Compound & Space group & Case & Theory & Remark & Surface energy [J m⁻²] \\
\hline
SnCuAg2 & No. 6 & (010) surface, 11.5 Å film & r²SCAN & doubtful: it includes the strain energy of another functional's geometry & 0.7 \\
CsI & Fm-3m & (001) surface, 3.8 Å film & PET-OMat-S (machine-learned potential) & - & 0.1 \\